Task: estimate the DFT (r2SCAN) result for IrCu4Zn [Cmmm].
Answer: elastic constant C11 230 GPa, elastic constant C12 163 GPa, elastic constant C13 161 GPa, elastic constant C22 213 GPa, elastic constant C23 167 GPa and elastic constant C33 226 GPa

Q: What does DFT (r2SCAN) give for Ti4Ru3Rh [Pmmm]?
A: The elastic constant C44 is 142 GPa, the elastic constant C55 is 88.4 GPa and the elastic constant C66 is 87.2 GPa.

Q: What does r²SCAN+U give for NiCr2O4 [Ima2]?
A: The elastic constant C44 is 84.8 GPa, the elastic constant C55 is 49.3 GPa and the elastic constant C66 is 59.3 GPa.

Q: What does DFT (r2SCAN) give for HfCrMn [Imma]?
A: The elastic constant C44 is 75.5 GPa, the elastic constant C55 is 78.5 GPa and the elastic constant C66 is 77.9 GPa.

Q: What does DFT (r2SCAN) give for Ca2Ir2ZnAl3 [Cm]?
A: The elastic constant C46 is -0.8 GPa.

Task: estimate the DFT (r2SCAN) result for Ti2Ta4Nb5 [P-1].
Answer: elastic constant C24 -6.3 GPa, elastic constant C25 10.2 GPa, elastic constant C26 10.0 GPa, elastic constant C34 5.3 GPa, elastic constant C35 -6.1 GPa and elastic constant C36 -5.3 GPa

Task: estimate the DFT (r2SCAN) result for Ca4GeN4 [P-1].
Answer: elastic constant C11 169 GPa, elastic constant C12 65.7 GPa, elastic constant C13 55.8 GPa, elastic constant C22 186 GPa, elastic constant C23 73.0 GPa and elastic constant C33 139 GPa

Q: What does DFT (r2SCAN) give for Pd7In3 [C2/m]?
A: The elastic constant C46 is 1.3 GPa.

Q: What does DFT (r2SCAN) give for ThCr2Ge2 [I4/mmm]?
A: The elastic constant C11 is 185 GPa, the elastic constant C12 is 69.3 GPa, the elastic constant C13 is 70.8 GPa, the elastic constant C33 is 177 GPa, the elastic constant C44 is 66.2 GPa and the elastic constant C66 is 67.8 GPa.

Q: What does DFT (r2SCAN) give for Sr2YCu3O7 [Pmmm]?
A: The elastic constant C11 is 252 GPa, the elastic constant C12 is 129 GPa, the elastic constant C13 is 70.8 GPa, the elastic constant C22 is 282 GPa, the elastic constant C23 is 72.4 GPa and the elastic constant C33 is 208 GPa.

Q: What does DFT (r2SCAN) give for V2RhPt5 [Amm2]?
A: The elastic constant C11 is 401 GPa, the elastic constant C12 is 188 GPa, the elastic constant C13 is 186 GPa, the elastic constant C22 is 414 GPa, the elastic constant C23 is 180 GPa and the elastic constant C33 is 399 GPa.

Task: estimate the DFT (r2SCAN) result for KHg2 [Imma].
Answer: elastic constant C44 7.8 GPa, elastic constant C55 6.9 GPa and elastic constant C66 7.3 GPa

Task: estimate the DFT (r2SCAN) result for Na2Pd3O4 [Immm].
Answer: elastic constant C11 264 GPa, elastic constant C12 115 GPa, elastic constant C13 52.0 GPa, elastic constant C22 270 GPa, elastic constant C23 45.5 GPa and elastic constant C33 124 GPa

Task: estimate the DFT (r2SCAN) result for MnRuZn2 [I4/mmm].
Answer: elastic constant C11 181 GPa, elastic constant C12 140 GPa, elastic constant C13 126 GPa, elastic constant C33 189 GPa, elastic constant C44 104 GPa and elastic constant C66 112 GPa

Task: estimate the DFT (r2SCAN) result for Ba3P4O13 [P1].
Answer: elastic constant C24 -1.0 GPa, elastic constant C25 0.1 GPa, elastic constant C26 -2.4 GPa, elastic constant C34 -18.5 GPa, elastic constant C35 -9.9 GPa and elastic constant C36 -2.7 GPa

Task: estimate the DFT (r2SCAN) result for Sr2ZnRhO6 [I4/m].
Answer: elastic constant C11 226 GPa, elastic constant C12 87.8 GPa, elastic constant C13 121 GPa, elastic constant C33 206 GPa, elastic constant C44 23.3 GPa and elastic constant C66 56.2 GPa

Q: What does r²SCAN+rVV10 give for MgCdTe2 [Cm]?
A: The elastic constant C11 is 65.0 GPa, the elastic constant C12 is 26.4 GPa, the elastic constant C13 is 30.1 GPa, the elastic constant C22 is 62.4 GPa, the elastic constant C23 is 33.3 GPa and the elastic constant C33 is 57.2 GPa.

Task: estimate the r²SCAN+rVV10 result for Ca4AsBr5 [C2/m].
Answer: elastic constant C46 -2.0 GPa

Q: What does r²SCAN+rVV10 give for C10H14Cl2MnN2O2 [P-1]?
A: The elastic constant C44 is 5.3 GPa, the elastic constant C55 is 8.6 GPa, the elastic constant C66 is 6.5 GPa, the elastic constant C14 is 0.9 GPa, the elastic constant C15 is -2.6 GPa and the elastic constant C16 is 0.5 GPa.

Task: estimate the r²SCAN+rVV10 result for AgGaCl4 [I-4].
Answer: elastic constant C11 16.5 GPa, elastic constant C12 9.6 GPa, elastic constant C13 12.6 GPa, elastic constant C33 17.9 GPa, elastic constant C44 4.7 GPa and elastic constant C66 3.4 GPa

Q: What does r²SCAN+rVV10 give for Sc4GeTe4 [C2/m]?
A: The elastic constant C44 is 32.3 GPa, the elastic constant C55 is 34.0 GPa, the elastic constant C66 is 42.9 GPa, the elastic constant C15 is 0.6 GPa, the elastic constant C25 is -5.3 GPa and the elastic constant C35 is 14.6 GPa.

Task: estimate the r²SCAN+rVV10 result for ScI3 [R-3].
Answer: elastic constant C15 -1.2 GPa

Task: estimate the DFT (r2SCAN) result for HfTi5C5 [C2/m].
Answer: elastic constant C44 145 GPa, elastic constant C55 165 GPa, elastic constant C66 150 GPa, elastic constant C15 -4.9 GPa, elastic constant C25 -1.6 GPa and elastic constant C35 4.6 GPa

Q: What does r²SCAN+rVV10 give for Sr3AgGa [Cmcm]?
A: The elastic constant C11 is 51.3 GPa, the elastic constant C12 is 15.8 GPa, the elastic constant C13 is 12.2 GPa, the elastic constant C22 is 35.8 GPa, the elastic constant C23 is 15.4 GPa and the elastic constant C33 is 52.3 GPa.